RPA, on RPBE's structures gives the AlCaPd (100) surface (Pbcm, orthorhombic) a RPA adsorption energy of CO of -0.80 eV.

the study of adsorption in the RPA (on RPBE's orbitals and r²SCAN+rVV10's structures) predicts that the (10-10) surface of Rb2PtC2 (P-3m1) (sites: 1) has a RPA adsorption energy of CO of -0.43 eV.

RPA, on RPBE's structures predicts that the Ir5P2Tb2 (001) surface (P4/mmm, tetragonal) has a RPA adsorption energy of CO of -0.44 eV.

RPA, on RPBE's structures gives the CaSn3 (111) surface (Pm-3m, cubic) a RPA adsorption energy of CO of -0.26 eV.

RPA, on RPBE's structures gives the Pt4Si (001) surface (P4/nmm, tetragonal) a RPA adsorption energy of CO of -1.30 eV.

RPA, on RPBE's structures gives the rock-salt CTi (100) surface a RPA adsorption energy of CO of -0.67 eV.

RPA, on RPBE's structures gives the CNScZr (10-14) surface (R3m, rhombohedral) a RPA adsorption energy of CO of -1.37 eV.

RPA, on RPBE's structures predicts that the (31-1) surface of Sc2Mo2C3 (C2/m) has a RPA adsorption energy of CO of -1.24 eV.